With r2SCAN, we obtain for Cl substituting for Ni at the coincidence interface of Si-terminated NiSi2(111) with Si-terminated 3C-SiC(111) (substituting on the most open Ni site, one solute atom per 1.13 nm², matched at 9:13 surface cells, rotated by 13.9°, SiC strained by 2.9% and 2.9%) (remark: not checked against measurements; an idealized interface, with no sites tried inside the SiC; the solute relaxes over 1 Å off that site) a segregation energy from a substitutional site in bulk NiSi2 (negative if bound) of -2.00 eV.

With r2SCAN, we obtain for Mn substituting for Ni at the Σ11 (113)[1-10] symmetric tilt grain boundary in fluorite NiSi2 (substituting on the most compressed Ni site, one solute atom per 0.72 nm²) (remark: not checked against measurements) a segregation energy from a substitutional site in bulk NiSi2 (negative if bound) of 0.78 eV.

Calculations on phosphorus substituting for nickel at the coincidence interface between Si-terminated NiSi2(111) and Ta-terminated WC-type TaN(0001) (one solute atom per 0.88 nm², matched at 7:12 surface cells, rotated by 10.9°, TaN strained by -1% and -1%) with PBEsol (remark: not checked against measurements; an idealized interface, with no sites tried inside the TaN; the solute relaxes over 1 Å off that site) yield a segregation energy from a substitutional site in bulk NiSi2 (negative if bound) (most stable site) of -1.46 eV.